Simulation summary

When thermal atomic layer deposition of NiSi₂ from Ni(CO)₄, followed by SiCl₄ and then H₂, on the Si-terminated NiSi₂(111) surface (doses: 10 Pa for 2 s then 100 Pa for 10 s then 100 Pa for 10 s, with 5 s purges) is calculated with a mean-field microkinetic model on RPBE//rev-vdW-DF2 (worse than guessing on published processes) (remark: this model missed its lab check; growth from the precursor alone may be false; the model has no sink for the precursor's carbon, so any that stays limits growth; saturation is unsure, as dense layers rebuild the surface; no growth of NiSi2; that may be false, as this functional puts deposition too far uphill), the net GPC (Ni, 400 °C) is 0.00 atoms/nm² and the net GPC (Si, 400 °C) is 0.00 atoms/nm².